DFT results

At the ωB97M-V/SMD//B3LYP-D4 level, the aqueous cleavage of the Si-N bond of SiH3-NHSiH3 (a cluster model of hydrogen-rich nitride or polysilazane) by water (helped by H3PO4) (3 further explicit waters, etchant at 1 mol/L, associative path) (remark: this method missed its lab check; ωB97M-V's Si-N barriers are far below those from measured etch rates) shows a gas-phase electronic energy term in the Gibbs free energy barrier ΔG‡ at 25 °C of -23.6 kJ mol⁻¹, a contribution of implicit solvation to the free energy of activation at 25 °C of 7.9 kJ mol⁻¹, a zero-point energy contribution to the Gibbs free energy of activation at 25 °C of 13.0 kJ mol⁻¹, a thermal enthalpy part of the Gibbs energy barrier at 25 °C of -0.7 kJ mol⁻¹ and a -TΔS term in the Gibbs free energy barrier at 25 °C of 53.7 kJ mol⁻¹.

At the scalar-relativistic r2SCAN level, an isolated system of one neutral cobalt atom and one neutral tantalum atom (lowest-energy state found, ratio of the interatomic potential to the unscreened nuclear repulsion) (remark: not checked against measurements; r2SCAN's free Co atom has a configuration that isn't the lowest in CCSD(T); lacks spin-orbit coupling, which matters here) shows a Coulomb screening function at an internuclear distance of 1 Å of 0.00437, a Coulomb screening function at an internuclear distance of 1.1 Å of 0.00278, a Coulomb screening function at an internuclear distance of 1.2 Å of 0.00172, a Coulomb screening function at an internuclear distance of 1.3 Å of 0.000999, a Coulomb screening function at an internuclear distance of 1.4 Å of 0.000528 and a Coulomb screening function at an internuclear distance of 1.5 Å of 0.000226.

At the RPBE + a wind-force scattering model level, the vacancy-mediated Cu self-diffusion jump in Cu$_{3}$Al in Pmmn, orthorhombic (2.57 Å hop from Cu 2b to Cu 4e, jump vector (-0.5, -0.25, 0.17) in fractional coordinates, a < b) (remark: the same calculation in r2SCAN missed its lab check) shows an electron-wind coefficient K = Z*$_{wind}$ ρ for current along the jump (negative for a push along the electron flow) of -71 μΩ cm.

According to r²SCAN, an O atom (bonded to 3 Ga; 3.40 Å from the defect) at interstitial H (charge -1; as a hydroxyl; nearest metals Ga at 2.6 Å, Ga at 2.6 Å, Ga at 2.7 Å, Ga at 2.8 Å and Ga at 2.8 Å) in In-Ga-O in the amorphous phase (In:Ga at. ratio 1:5) (remark: such values missed their lab check; a learned potential made the glass; metals trap two of the electrons, and in HSE06 such forms are almost never as stable as charge +1; includes a lasting rearrangement of the glass) has a ¹⁷O quadrupole coupling constant (C_Q) of 4.55 MHz and an electric field gradient asymmetry parameter of 0.30.